First-principles data

Formula	Symmetry	Case	Theory	Remark	Result
amorphous multicomponent oxide with In, Ga and Zn cations in a mole ratio of 5:1:6	-	O atom (bonded to 1 In and 3 Zn; 2.92 Å from the defect) at an O vacancy holding one H (charge +1; as H on metal; the missing O was bonded to 1 In, 1 Ga and 2 Zn; nearest metals Zn at 1.9 Å, In at 2.0 Å, Ga at 2.9 Å, Zn at 3.5 Å and Zn at 3.6 Å)	r2SCAN	such values missed their lab check; a learned potential made the glass; includes a lasting rearrangement of the glass; the sign means little, as η is near 1	quadrupole coupling C_Q of ¹⁷O -0.66 MHz; field-gradient asymmetry η 0.99
bare monoclinic HfO2(-111)	-	band of the antisymmetric C-H stretch of CH3 bonded to Si (6 modes per cell) at the reacting site after the step SiMe3(NMe2) → SiMe3* + NMe2*, 1.3 nm² cell	PBEsol	not checked against measurements; the product may have lower forms; rough, from few k-points	infrared intensity (per cell, summed over both in-plane directions) 41 km/mol
bare amorphous InGaZnO4	-	O atom (bonded to C, and to Zn of the surface) of intact adsorbed W(CO)6, coverage 0.86 per nm²	r2SCAN ΔSCF on r2SCAN+rVV10 geometries	its lab check passed, but had no case like this; one small patch, and a learned potential made the glass; a bond of the surface opens	core-level O 1s binding energy (from the vacuum level of the adsorbate-free surface, calibrated to one measured line) 537.71 eV; core-level O 1s binding-energy shift (relative to the substrate's own line) 1.67 eV; initial-state part of the O 1s shift (relative to the substrate's own line) 1.16 eV; final-state (screening) part of the O 1s shift (relative to the substrate's own line) 0.51 eV
amorphous ternary oxide containing indium and zinc in a mole ratio of 1 to 1	-	metal atom (of those within 4 Å) whose 1s level changes most at an O vacancy (charge +2)	LAK on r2SCAN geometries	such values missed their lab check; a learned potential made the glass; some sites include a lasting rearrangement of the glass	size of the quadrupole coupling C_Q of ⁶⁷Zn (mean over 9 sites where that is Zn) 37.2 MHz; size of the quadrupole coupling C_Q of ⁶⁷Zn (lowest of 9 sites where that is Zn) 10.3 MHz; size of the quadrupole coupling C_Q of ⁶⁷Zn (highest of 9 sites where that is Zn) 55.6 MHz; scatter (1σ) of the size of the quadrupole coupling C_Q of ⁶⁷Zn (over 9 sites where that is Zn) 17.8 MHz; size of the quadrupole coupling C_Q of ⁶⁷Zn (mean over the 3 sites where it's bonded to 3 O) 54.7 MHz; size of the quadrupole coupling C_Q of ⁶⁷Zn (mean over the 6 sites where it's bonded to 4 O) 28.5 MHz
M-phase (P21/c) Hf0.5Zr0.5O2 (-111) film with 5 layers of metal ions and vacuum on both sides	-	Hf and Zr on alternating planes, each surface covered with 1 HCl per 44 Å² cell	one-shot HSE06 on r2SCAN+rVV10 orbitals and geometries	not checked against measurements; sensitive to the arrangement of H; the k-mesh can miss a band edge	ionisation energy (mean of both faces) 7.93 eV; electron affinity (mean of both faces) 2.58 eV; calculated band gap (counting any surface states) 5.35 eV
the reaction chain-C6* → 2 CCC* on Ni-terminated δ-Ni2Si(100) (axes b < a < c)	-	chain-C6: a chain of bare carbon atoms	r2SCAN+rVV10//rev-vdW-DF2	not checked against measurements	reaction energy (each species adsorbed separately) 1.18 eV
sapphire (Al2O3)	-	interstitial O adjacent to interstitial O (O_i–O_i), charge +2, spin 1, about C1 symmetry, nucleus: Al with 6 O at 1.83 to 2.00 Å, 1.86 Å from the atom with the most spin	DD-PBE0 on HSE06 geometries	the isotropic part lacks core polarization	isotropic ²⁷Al hyperfine coupling a -10.4 MHz; axial ²⁷Al hyperfine coupling b (A∥ = a + 2b) 0.68 MHz
amorphous multicomponent oxide with In, Ga and Zn cations in a mole ratio of 1:3:2	-	Ga atom (neighbours O at 1.83, 1.85, 1.85 and 1.88 Å; nearest metal Ga at 2.81 Å; 2.61 Å from the defect) at interstitial H (charge 0; as H on metal; nearest metals Zn at 1.8 Å, Ga at 2.4 Å, Ga at 2.6 Å, Ga at 3.1 Å and Ga at 3.3 Å)	LAK on r2SCAN geometries	a learned potential made the glass; the isotropic part lacks core polarization; this form is never the stable one in HSE06	isotropic ⁶⁹Ga hyperfine coupling -24.6 MHz; principal ⁶⁹Ga hyperfine value (smallest in size) -23.6 MHz; principal ⁶⁹Ga hyperfine value (middle in size) -24.5 MHz; principal ⁶⁹Ga hyperfine value (largest in size) -25.6 MHz
a vacancy of Mo beside a vacancy of S in free-standing monolayer 2H-MoS2	-	-	r2SCAN+rVV10	such values missed their lab check	transition level above valence band (+1/0) -0.06 eV; transition level below conduction band (+1/0) 1.83 eV; transition level relative to the vacuum level (+1/0) -6.22 eV; transition level above valence band (0/-1) 1.01 eV; transition level below conduction band (0/-1) 0.76 eV; transition level relative to the vacuum level (0/-1) -5.15 eV
amorphous multicomponent oxide with In, Ga and Zn cations in a mole ratio of 1:4:1	-	O atom (bonded to 1 In, 1 Ga and 1 Zn; 3.76 Å from the defect) at interstitial H (charge -1; as a hydroxyl; nearest metals Ga at 2.4 Å, Zn at 2.5 Å, Zn at 2.5 Å, Ga at 2.8 Å and In at 3.0 Å)	LAK on r2SCAN geometries	such values missed their lab check; a learned potential made the glass; it may ionize in a larger cell; metals trap two of the electrons, and in HSE06 such forms are almost never as stable as charge +1	quadrupole coupling C_Q of ¹⁷O 4.91 MHz
bcc W(110) / 3 atomic planes of N-terminated rock-salt TiN(111) / fcc Cu(111) junction	-	lowest layer named first, shared in-plane supercell holding 10:9:12 surface cells, peak strain 2.2%, angle between close-packed rows across the lower interface 0°, across the upper 29°	r2SCAN	this method missed its lab check; an idealized interface	work of adhesion (between the lower W and the TiN) 8.16 J/m²; work of adhesion (between the TiN and the upper Cu) 1.87 J/m²
Cl-covered Si(001)-2×1	-	reaction SiCl2(g) + Cl* → SiCl3* (insertion in a surface bond) at a surface Si atom, 2.36 nm² cell	transition-state theory on r2SCAN+rVV10	not checked against measurements	log10 of the rate of crossing the barrier in s⁻¹ (from the gas at 1 Torr, per free site, 400 °C) 0.2; log10 of the rate of crossing the barrier in s⁻¹ (from the gas at 1 Torr, per free site, 600 °C) 0.5; log10 of the rate of crossing the barrier in s⁻¹ (from the gas at 1 Torr, per free site, 800 °C) 0.7; log10 of the rate of crossing the barrier in s⁻¹ (from the gas at 1 Torr, per free site, 1000 °C) 0.9; log10 of the rate constant of crossing the barrier in s⁻¹ (from the adsorbed state, 400 °C) 9.1; log10 of the rate constant of crossing the barrier in s⁻¹ (from the adsorbed state, 600 °C) 9.6
Hf0.5Zr0.5O2:Y (Pca2₁, 6.25% cation-site substitution, 1.56% of O sites vacant for charge balance)	-	(001) film, biaxial strain ε = +2%, one quasi-random cation arrangement in a Hf15Zr15Y2O63 cell	PBEsol	not checked against measurements	lattice constant a 5.358 Å; lattice constant b 5.151 Å; lattice constant c 5.023 Å
cyclo[CH(SiCl3)CHCHCHCH] adsorbate on IrSi(011) with Si termination (axes b < a < c)	-	-	RPBE//rev-vdW-DF2	the same calculation in rev-vdW-DF2 missed its lab check	adsorption energy (negative if bound) -0.51 eV; formation energy (against HCl(g), SiH4(g), CH4(g) and H2(g)) 4.01 eV
reaction SiH2=NH(g) → SiH2N(g) + H(g)	-	parent molecule: silanimine	ωB97M-V//ωB97X-D3(BJ)	not checked against measurements	bond dissociation energy at 0 K 4.63 eV
ZrSi	Cmcm, orthorhombic	hop of a host Zr atom into an adjacent Zr vacancy, d = 3.44 Å, Δ(x, y, z) = (0, 0.29, -0.5) in fractional coordinates	RPBE	not checked against measurements	energy barrier 4.51 eV
a-SiO2 with a surface OH coverage of 4.1 per nm²	-	reaction [C2H2N3]* + HfCp(NMe2)3 → NMe2* + [C2H2N3]Hf(C5H5)(NMe2)2 (HfCp(NMe2)3 = (cyclopentadienyl)tris(dimethylamido)hafnium) at a full inhibitor layer of 1,2,4-triazole (bound by triazole + OH* → C2H2N3* + H2O; 3.4 per nm²), less one molecule per cell,, in-plane cell area 1.45 nm²	HSE06-D3(BJ)//r2SCAN+rVV10	not checked against measurements; one patch of a glass that a learned potential made; the by-product is still bonded; the slab has a lower form	reaction energy (from the separated reactants to an intermediate that still holds the by-product) -0.94 eV
antiparallel two-layer stack whose upper SnS2 layer glides over the lower HfS2 layer from AbC AcB to AbC BaC stacking order	-	bottom-up stacking notation, uppercase anions, strained into a commensurate 1×1 cell	rev-vdW-DF2	not checked against measurements; sensitive to the choice of valence shells	interlayer binding energy (in AbC AcB stacking) 17.74 meV/Å²; sliding barrier (out of AbC AcB stacking) 19.87 meV per unit cell; sliding barrier per area (out of AbC AcB stacking) 1.727 meV/Å²; sliding barrier (out of AbC BaC stacking) 8.44 meV per unit cell; peak interlayer shear stress (out of AbC AcB stacking) 375 MPa
β-Ga2O3	C2/m	C on O's site next to F on O's site, charge 0, spin 1/2, on the O site with 3 Ga at a mean 1.91 Å and the O site with 3 Ga at a mean 1.87 Å, about C1 symmetry, nucleus: Ga with 1 C at 1.88 Å and 3 O at 1.92 to 1.99 Å, 1.88 Å from the atom with the most spin	PBEsol on HSE06 geometries	this charge is never the stable one	quadrupole coupling eQVzz/h of ⁶⁹Ga -68.2 MHz; net spin on the atom (in its Voronoi cell) 0.011 electrons
hydroxylated (0001) surface of wurtzite ZnO with 5.6 bridging OH groups per nm²	-	surface O atom (bonded to H and Zn, and to Hf of the adsorbate; donating an H bond to O; 0.6 Å above the adsorbate-free surface's top heavy atom) beside the adsorbed product of the step O-H* + HfCl4 → O-HfCl3* + HCl, coverage 0.92 × 10¹⁴ cm⁻²	HSE06 ΔSCF on r2SCAN+rVV10 geometries	its lab check passed, but had no case like this; the slab has an unscreened polarization field; the slab's own field lowers the top's lines by roughly 0.2 eV against the substrate's; the product may have lower forms	core-level O 1s binding energy (from the vacuum level of the adsorbate-free surface, calibrated to one measured line) 533.59 eV; core-level O 1s binding-energy shift (relative to the substrate's own line) 0.48 eV
clean Si0.25Ge0.75(001)-2×1	-	band of the rock of SiH3 bonded to Si (2 modes per cell) at the reacting site after the step Si2H6(g) → Si2H5* + H* (at the two atoms of one dimer (bare Si and bare Si)), 2.5 nm² per periodic cell	PBEsol	not checked against measurements; the product may have lower forms; rough, from few k-points	infrared intensity (per cell, summed over both in-plane directions) 260 km/mol
Ba2TiO4 (Ruddlesden-Popper)	-	fully optimized at 0 GPa	PBEsol	not checked against measurements	energy relative to 1 perovskite BaTiO3 + 1 rock-salt BaO -341.7 meV per formula unit
the aqueous conversion of [Cu(C2O4)(OH)]²⁻ (linear, singlet, ligand bound by 1 carboxyl O) to [Cu(C2O4)(OH)]²⁻ (T-shaped, singlet, ligand bound by 2 carboxyl O)	-	ligand, in any protonation state: oxalate	PBE0-D3(BJ)/SMD//B3LYP-D4 with no outer waters	not checked against measurements	standard Gibbs energy change at 25 °C 5.2 kJ/mol
As dangling bond (back-bonds to one As, one Ga and one In) near Al2O3 on In0.5Ga0.5As(001) with an As-terminated surface	-	depth 0.9 Å in the In0.5Ga0.5As, upper As-terminated (001) face against Al2O3, interface 1	HSE06	one site in one model; the carrier is trapped on other atoms nearby; this method failed its lab check on Si and SiC	transition level above valence band of In0.5Ga0.5As (0/-1) 0.14 eV; transition level below conduction band of In0.5Ga0.5As (0/-1) 0.38 eV; transition level above valence band of amorphous Al2O3 (0/-1) 4.21 eV; transition level below conduction band of amorphous Al2O3 (0/-1) 1.22 eV
SiO2 on Si0.75Ge0.25(110) coherently strained to Si	-	Si dangling bond (backed by three Si, a centre of the Pb family) near the interface, 0.9 Å into the Si0.75Ge0.25 from interface 1, total charge 0, reaction: Si• + H2 → Si-H + H	LC-ωPBE + transition-state theory with a kT/h prefactor	one path at one site in one model; the released atom ends up bonded, not free; the products have a lower arrangement; the same calculation in HSE06 missed its lab check	log10 of the zero-point-corrected reverse rate per second (at 125 °C) 1.2; log10 of the zero-point-corrected reverse rate per second (at 400 °C) 6.2
amorphous In-Ga-Zn oxide (In:Ga:Zn = 1:1:4)	-	Zn atom (bonded to 4 O; 2.97 Å from the defect) at interstitial H (charge -1; as H on metal; nearest metals Ga at 1.6 Å, Zn at 2.6 Å, Zn at 2.9 Å, Zn at 3.0 Å and Zn at 3.0 Å)	HSE06 on r2SCAN geometries	such values missed their lab check; a learned potential made the glass; usually not the lowest form at this charge	quadrupole coupling C_Q of ⁶⁷Zn -23.5 MHz
Rh-substituting Mn at the [001] symmetric tilt Σ5 (310) grain boundary in CsCl-type RhAl	-	areal solute density 1/0.84 nm⁻²	PBEsol	not checked against measurements	segregation energy from a substitutional site in bulk RhAl (negative if bound) (most stable site) 0.05 eV
lone aluminum (Al) atom on free-standing pristine monolayer 1H-WSe2, lattice stretched 2% in both in-plane directions	-	-	rev-vdW-DF2 on r2SCAN+rVV10 geometries	the same calculation in r2SCAN+rVV10 missed its lab check	binding energy (at its deepest site, against the free atom, positive if bound) 1.15 eV
charge-compensated Mn-doped tetragonal Hf0.5Zr0.5O2 (P42/nmc) with Mn on 9.38% of cation sites and vacancies on 4.69% of O sites	-	relaxed lattice parameters and positions (zero stress), one Zr15Hf14Mn3O61 SQS, no configurational averaging	r2SCAN+rVV10	the tetragonal cell is distorted, and is tetragonal only on average; an electronic state is unsure	volume per cation site 33.14 Å³; net spin moment of the cell (from a start with parallel spins) 15 μB
the gas-phase dissociation Cu(hfac)⁺ → Cu⁺ + hfac	-	hfac: hexafluoroacetylacetonato	ωB97M-V//ωB97X-D3(BJ)	not checked against measurements; the double hybrid and the other functionals disagree	dissociation energy at 0 K 2.56 eV
gaseous NbMe5	-	name: pentamethylniobium	B2GP-PLYP-D3(BJ)//ωB97X-D3(BJ)	not checked against measurements	vertical ionization energy 8.93 eV; adiabatic ionization energy 7.81 eV; vertical electron affinity 0.48 eV; adiabatic electron affinity 0.81 eV; anion vertical detachment energy 1.05 eV
gas-phase dissociation Ir(dmae)2 → Ir(dmae) + dmae	-	dmae: 2-dimethylaminoethoxo	B2GP-PLYP-D3(BJ)//ωB97X-D3(BJ)	not checked against measurements	bond dissociation energy at 0 K 5.93 eV